Calculated properties

[r²SCAN] ScZn2Ga3 (Cmmm): 3d-projected electron count per Sc site in the occupied bands = 2.2, occupied Sc 3d band center relative to the Fermi level = -2.06 eV, 3d-projected electron count per Zn site in the occupied bands = 9.9, occupied Zn 3d band center relative to the Fermi level = -7.84 eV, 4s-projected electron count per Ga site in the occupied bands = 1.3, occupied Ga 4s band center relative to the Fermi level = -6.47 eV
[r²SCAN] Ca2RhPd3Sb4 (P-4m2): 4d-projected electron count per Rh site in the occupied bands = 8.6, occupied Rh 4d band center relative to the Fermi level = -2.36 eV, 4d-projected electron count per Pd site in the occupied bands = 9.4, occupied Pd 4d band center relative to the Fermi level = -3.54 eV, 5s-projected electron count per Sb site in the occupied bands = 1.7, occupied Sb 5s band center relative to the Fermi level = -9.83 eV
[r²SCAN] ZrTi2Ga (P2/m): 4d-projected electron count per Zr site in the occupied bands = 3.1, occupied Zr 4d band center relative to the Fermi level = -1.58 eV, 3d-projected electron count per Ti site in the occupied bands = 2.9, occupied Ti 3d band center relative to the Fermi level = -1.13 eV, 4s-projected electron count per Ga site in the occupied bands = 1.2, occupied Ga 4s band center relative to the Fermi level = -6.58 eV
[r2SCAN+U] Mn₂CrO₄ (C2/c, No. 15): 3d-projected electron count per Mn site in the occupied bands = 5.0, band center ε_3d − E_VBM of occupied Mn states = -3.23 eV, 3d-projected electron count per Cr site in the occupied bands = 4.1, band center ε_3d − E_VBM of occupied Cr states = -2.61 eV, 2p-projected electron count per O site in the occupied bands = 5.1, band center ε_2p − E_VBM of occupied O states = -4.08 eV
[r²SCAN] BaMo₃Se₃ (P6₃/m, No. 176): 5p-projected electron count per Ba site in the occupied bands = 6.0, occupied Ba 5p band center relative to the Fermi level = -14.85 eV, 4d-projected electron count per Mo site in the occupied bands = 5.2, occupied Mo 4d band center relative to the Fermi level = -3.56 eV, 4p-projected electron count per Se site in the occupied bands = 4.8, occupied Se 4p band center relative to the Fermi level = -4.81 eV
[r²SCAN] Y2Ir3CuAl4 (P-4m2): 3p-projected electron count per Al site in the occupied bands = 2.2, occupied Al 3p band center relative to the Fermi level = -3.55 eV
[r²SCAN] TlGeBrF6 (P1): 4p-projected electron count per Ge site in the occupied bands = 0.7, band center ε_4p − E_VBM of occupied Ge states = -4.78 eV, 4p-projected electron count per Br site in the occupied bands = 5.0, band center ε_4p − E_VBM of occupied Br states = -0.90 eV, 2p-projected electron count per F site in the occupied bands = 5.6, band center ε_2p − E_VBM of occupied F states = -2.85 eV
[r²SCAN] YMgSn₂ (I4̄2m, No. 121): 4d-projected electron count per Y site in the occupied bands = 2.3, occupied Y 4d band center relative to the Fermi level = -2.29 eV, 5s-projected electron count per Sn site in the occupied bands = 1.5, occupied Sn 5s band center relative to the Fermi level = -7.45 eV, 5p-projected electron count per Sn site in the occupied bands = 3.2, occupied Sn 5p band center relative to the Fermi level = -2.57 eV
[r2SCAN+rVV10] BaAu₂Bi₄ (P4₂/mnm, No. 136): 6p-projected electron count per Bi site in the occupied bands = 3.4, occupied Bi 6p band center relative to the Fermi level = -3.00 eV
[r²SCAN] BaScMgSn₂ (I4̄m2, No. 119): 5p-projected electron count per Ba site in the occupied bands = 6.0, occupied Ba 5p band center relative to the Fermi level = -13.92 eV, 3d-projected electron count per Sc site in the occupied bands = 1.8, occupied Sc 3d band center relative to the Fermi level = -1.31 eV, 5s-projected electron count per Sn site in the occupied bands = 1.6, occupied Sn 5s band center relative to the Fermi level = -7.37 eV
[r2SCAN+rVV10] KNaHgI₄ (P2₁/m, No. 11): 3p-projected electron count per K site in the occupied bands = 6.0, band center ε_3p − E_VBM of occupied K states = -13.15 eV, 5d-projected electron count per Hg site in the occupied bands = 10, band center ε_5d − E_VBM of occupied Hg states = -6.13 eV, 5p-projected electron count per I site in the occupied bands = 5.6, band center ε_5p − E_VBM of occupied I states = -1.28 eV
[r²SCAN] CeAuSiH (P3̄m1, No. 164): 3p-projected electron count per Si site in the occupied bands = 3.0, occupied Si 3p band center relative to the Fermi level = -3.59 eV, 1s-projected electron count per H site in the occupied bands = 1.0, occupied H 1s band center relative to the Fermi level = -6.22 eV